Computed values

SbAt3 (space group R-3), sheet, 3 layers by HSE03 → mean electron effective mass 0.22 electron masses
Sr2CuO2ClI (100) (space group I4mm), 4.0-Å-thick slab by PBEsol+DMFT → largest lasting moment of a d shell in the paramagnet 0.871 μB, largest instantaneous moment of a d shell 0.947 μB